Calculations on CaAl2ThO6 in No. 31 with r2SCAN yield an EST (hole) of 0.52 eV and a STH level depth of 1.49 eV.
Calculations on KLiGe2O5 in No. 14 with r2SCAN yield an EST (hole) of 1.13 eV and a STH level depth of 2.47 eV.
Calculations on Mg5O4Te in No. 63 with r2SCAN+rVV10 yield an EST (hole) of 0.36 eV and a STH level depth of 1.19 eV.
With r2SCAN, we obtain for (NH4)3RbSn4Cl8F4 in P1 an EST (hole) of 0.87 eV and a STH level depth of 2.19 eV.
Calculations on Sr5V3O13 in No. 174 with r2SCAN yield an EST (hole) of 1.23 eV and a STH level depth of 2.23 eV.
Calculations on Y3Al5O12 garnet with r2SCAN yield an EST (hole) of 0.66 eV and a STH level depth of 2.01 eV.
Calculations on karrooite (MgTi2O5) in Cmcm with r2SCAN yield an EST (hole) of 0.59 eV and a STH level depth of 2.06 eV.
Calculations on K5Mo2O8(OH)·H2O in No. 11 with r2SCAN yield an EST (hole) of 1.37 eV, a STH level depth of 2.85 eV and an O-site self-trapped hole (STH) level above the valence band edge of 2.85 eV.
With r2SCAN, we obtain for Na4Al3Ge3O12(NO2) in No. 9 an EST (hole) of 1.56 eV and a STH level depth of 3.20 eV.
With r2SCAN, we obtain for Ga4(OH)8Cl3F in No. 1 an EST (hole) of 1.45 eV and a STH level depth of 3.76 eV.
With r2SCAN, we obtain for Ga2Ge2O7 in No. 15 an EST (hole) of 1.02 eV and a STH level depth of 2.58 eV.
Calculations on sapphire (Al2O3) with r2SCAN yield an EST (hole) of 0.80 eV and a STH level depth of 2.33 eV.
With r2SCAN+rVV10, we obtain for NdSmO2Br2 in No. 51 an EST (hole) of 0.26 eV and a STH level depth of 1.20 eV.
With r2SCAN, we obtain for Ga(OH)2F in No. 9 an EST (hole) of 1.39 eV and a STH level depth of 3.15 eV.
Calculations on (CO2)(TeF6) in No. 2 with r2SCAN+rVV10 yield an EST (hole) of 0.54 eV and a STH level depth of 1.48 eV.
Calculations on Cs2(SH)(SeH) in No. 6 with r2SCAN+rVV10 yield an EST (hole) of 0.76 eV and a STH level depth of 2.35 eV.